compound, case, theory, remark, result
GaAs (F-43m) with Sn on 1.56% of the As sites (3.4×10²⁰ cm⁻³), "periodic array of neutral dopants, at the undoped r2SCAN lattice, no spin-orbit coupling", LAK on r2SCAN geometries, not checked against measurements; its carriers are neither clearly free nor bound, "v/v0 of the valence band, unfolded, at the energy one hole per dopant would reach 0.84; fraction of spectral weight preserved in the unfolded valence band at the energy that one hole per impurity atom would reach 56 %; percentage of valence-band character on Sn at the hole Fermi level for one hole per dopant 16 %; fraction of undoped valence-band states on the atom that the dopant replaces, at EF for one hole per dopant 1.1 %"
the reaction RhCl(PF3)* → RhCl* + PF3* on Rh(100), -, rev-vdW-DF2, an earlier saddle may be higher, "breaking Rh-F bond distance at the TS 2.54 Å; imaginary frequency of the transition state (magnitude, rigid slab) 16 cm^-1; net Bader charge of the adsorbate at the transition state -0.27 e; ΔE_ZPE‡ for the forward reaction -0.03 eV"
one Rh dopant at a first-layer W lattice site of the W(110) slab, -, rev-vdW-DF2, -, perpendicular height of rhodium measured from the outermost atoms of the clean surface -0.07 Å; off-center displacement of Rh 0.07 Å; d_min(Rh–W) 2.67 Å; Bader net atomic charge Q(Rh) -0.77 e; maximum host-atom displacement Δr_max 0.04 Å
product complex of the gas-phase ligand exchange PtH2(CH3)Cp + AlH3 → PtH3Cp + AlH2(CH3), singlet spin state, ωB97X-D3(BJ), -, entropy change from the isolated reactants at 298 K and 1 bar -136.4 J/(mol K); platinum–aluminum interatomic distance for the additional bond joining the reactants 2.77 Å; order of the additional platinum-aluminum bond between the two reacting species from Mayer analysis 0.33; Hirshfeld charge of the first reactant fragment 0.16 e
"hydroxylated wurtzite ZnO(10-10), with 3.0 terminal OH, 3.0 bridging OH and 3.0 H2O per nm²", "reacted MoO2Cl2 (split into ClHMoO3 (with OH from the slab, with no bond to the surface) and Cl (on Zn)), coverage 0.75 per nm²", r2SCAN on r2SCAN+rVV10 geometries, other products may be lower, change in vacuum level on adsorption (after minus before) 0.70 eV
amorphous indium gallium zinc oxide with an atomic ratio of In:Ga:Zn = 3:1:1, "O atom (bonded to 2 In and 1 Ga; 1.84 Å from the defect) at interstitial H (charge +1; as a hydroxyl; nearest metals Zn at 2.3 Å, In at 2.6 Å, In at 2.6 Å, In at 2.6 Å and In at 3.0 Å)", LAK on r2SCAN geometries, such values missed their lab check; a learned potential made the glass; the structure isn't a minimum in HSE06; includes a lasting rearrangement of the glass, oxygen-17 quadrupolar coupling C_Q 3.35 MHz
"(2×1) Si(100) with F on every dimer atom, one each", "etch step (*Ge)(*Si)(*SiF)SiF + F(g) → (*Si)(*SiF)SiF2 + *Ge• (F• breaking the Si-Ge back bond, from the Si side; Ge in place of one of the site's Si neighbours), A = 1.18 nm² per surface cell", rev-vdW-DF2//r2SCAN+rVV10, not checked against measurements; its electronic state is in doubt, reaction energy from the separated reactants to the product -4.01 eV
AlN(10-10) surface without adsorbates, "reaction GaCl3(g) → GaCl2* + Cl* (dissociative adsorption; GaCl2 goes to the N atom and Cl to the Al atom) at two top atoms that face each other across a trough (bare Al and bare N), lateral cell area of 1.23 nm²", rev-vdW-DF2//r2SCAN+rVV10, not checked against measurements; other bonds change too, reaction energy relative to the separated reactants -3.46 eV